Calculated properties

S substituting for F in 6H-rubidium magnesium fluoride (site 12k at 0.17 0.33 0.58) was studied in r2SCAN with HSE06 band edges (remark: further charges may be stable), where its E(3+/2+) - E_VBM equals 1.16 eV.
N on C's site in 4H-SiC [P63mc] (site 2b at 1/3 2/3 0.44) was studied in r2SCAN with HSE06 band edges (remark: further charges may be stable), where its E(1+/0) - E_VBM equals 3.09 eV. In experiments on SiC (4H, P63mc), the defect level below the conduction band is 0.066 eV (for N, donor, C site, one of two inequivalent sites).
W on La's site in hexagonal La2O3 [P-3m1] was studied in r2SCAN with HSE06 band edges (remark: further charges may be stable), where its E(1−/2−) - E_VBM equals 4.42 eV, its E_CBM - E(1−/2−) equals 0.87 eV, its E(2−/3−) - E_VBM equals 4.52 eV and its E_CBM - E(2−/3−) equals 0.77 eV.
F substituting for S in stannite CuZn2InS4 [I-42m] was studied in hybrid DFT (HSE06), where its E(1+/1−) - E_VBM equals 1.52 eV and its E_CBM - E(1+/1−) equals 0.53 eV.
Within DD-RSH-CAM, O substituting for Sb in Al8SbAs7 [F-43m] is found to have an E(1+/0) - E_VBM of 1.20 eV, a donor ionization energy (1+/0) of 0.61 eV, an acceptor ionization energy (0/1−) of 1.35 eV and an E_CBM - E(0/1−) of 0.46 eV.
Au substituting for Ga in zinc blende gallium arsenide was studied in DD-RSH-CAM (remark: further charges may be stable; this method failed its lab check on such levels), where its acceptor ionization energy (0/1−) equals 0.49 eV. Measurements on GaAs (F-43m) find a defect level above the valence band of 0.397 eV (for Au, acceptor, substitutional, DLTS).
Within r2SCAN with HSE06 band edges, Ni substituting for Ga in Bi25GaO39 [P1] is found to have an E(3+/2+) - E_VBM of 0.26 eV.
Mg substituting for Cu in CuBS2 [I-42d] was studied in r2SCAN with HSE06 band edges, where its E(1+/1−) - E_VBM equals 2.55 eV and its E_CBM - E(1+/1−) equals 0.22 eV.
Within DFT (r2SCAN), F on O's site next to F on O's site in ZrSiO4 [I41/amd] (remark: F_O–F_O(0) is lower with its parts further apart; the host may rearrange around F_O–F_O(0)) is found to have an E(2+/0) - E_VBM of 4.10 eV.
Within hybrid DFT (HSE06), F substituting for Se in Ge3TeSe2 [P3m1] (site 1c at 2/3 1/3 0.12) (remark: further charges may be stable) is found to have an E(1+/1−) - E_VBM of 0.64 eV and an E_CBM - E(1+/1−) of 0.06 eV.
Within r2SCAN with HSE06 band edges, a vacancy on the Pb sublattice in lead uranate [Pbcm] (remark: further charges may be stable) is found to have an E(2+/0) - E_VBM of 0.06 eV.
Within DD-RSH-CAM, a vacancy on the Sb sublattice in PtSiSb [Pbca] is found to have an E(1+/0) - E_VBM of 0.06 eV and a donor ionization energy (1+/0) of 0.10 eV.
A vacancy on the Lu sublattice in fergusonite lutetium niobate was studied in hybrid DFT (HSE06), where its E(3+/2+) - E_VBM equals 0.34 eV and its E_CBM - E(3+/2+) equals 4.88 eV.
An O self-interstitial in yttrium carbonate [I213] was studied in hybrid DFT (HSE06), where its E(1−/2−) - E_VBM equals 4.08 eV and its E_CBM - E(1−/2−) equals 3.65 eV.
Within hybrid DFT (HSE06), Ni substituting for Ga in Ga2GeTe [I-42d] is found to have an E(1−/2−) - E_VBM of 0.92 eV and an E_CBM - E(1−/2−) of 0.22 eV.
Within hybrid DFT (HSE06), F on Se's site in 3R-MoSeS [R3m] is found to have an E(1+/0) - E_VBM of 0.56 eV, a donor ionization energy (1+/0) of 0.82 eV, an acceptor ionization energy (0/1−) of 1.23 eV and an E_CBM - E(0/1−) of 0.14 eV.
Sb substituting for Ge in α-Ga4GeO8 [C2/m] was studied in DD-RSH-CAM (remark: further charges may be stable), where its E(1+/1−) - E_VBM equals 5.53 eV and its E_CBM - E(1+/1−) equals 0.43 eV.
The Ti interstitial in zinc blende cadmium telluride was studied in r2SCAN+rVV10 with HSE06 band edges (remark: further charges may be stable), where its E(3+/2+) - E_VBM equals 0.35 eV and its E_CBM - E(3+/2+) equals 1.22 eV.
Within r2SCAN with HSE06 band edges, Ni substituting for Hf in tetragonal strontium hafnate [I4/mcm] (remark: further charges may be stable; The perfect crystal gains by a distortion that a defect or a carrier set off in another calculation, so it is probably unstable at 0 K, and these numbers are for the undistorted form) is found to have an E(3+/2+) - E_VBM of 0.68 eV, an E(2+/0) - E_VBM of 0.86 eV, an E_CBM - E(2+/0) of 4.87 eV, an acceptor ionization energy (0/1−) of 2.02 eV and an E_CBM - E(0/1−) of 3.70 eV.
Within r2SCAN with HSE06 band edges, Mn substituting for Zn in Zn2GaPN4 [I-4] (site 2a at 0 0 0) is found to have an E(3+/2+) - E_VBM of 0.07 eV, an E(2+/1+) - E_VBM of 0.45 eV, an E_CBM - E(2+/1+) of 3.43 eV, an E(1+/0) - E_VBM of 1.02 eV and a donor ionization energy (1+/0) of 2.86 eV.
A vacancy on the As sublattice in chalcopyrite cadmium germanium arsenide [I-42d] was studied in hybrid DFT (HSE06) (remark: further charges may be stable), where its E(1+/1−) - E_VBM equals 0.20 eV and its E_CBM - E(1+/1−) equals 0.32 eV.
Within hybrid DFT (HSE06), Te on As's site in IrSbAs [P21/c] (remark: further charges may be stable) is found to have an E(1+/1−) - E_VBM of 0.80 eV and an E_CBM - E(1+/1−) of 0.47 eV.
Within r2SCAN with HSE06 band edges, a W self-interstitial in W2O3(PO4)2 [Pnma] is found to have an E(4+/3+) - E_VBM of 2.72 eV and an E_CBM - E(4+/3+) of 1.24 eV.
The Ag interstitial in amorphous TaO (atomic ratio Ta:O = 28.6:71.4) (mean over sites) was studied in hybrid DFT (HSE06) (remark: this method failed its lab check; a learned potential made the glass; the carrier often lies away from the defect), where its E(3+/2+) - E_VBM equals 1.36 eV, its E_CBM - E(3+/2+) equals 3.52 eV, its E(3+/1+) - E_VBM equals 1.18 eV and its E_CBM - E(3+/1+) equals 3.71 eV.